First-principles data

## zinc manganite (I4_1/amd)
r2SCAN+U results
effective mass of electrons: 1.20 m0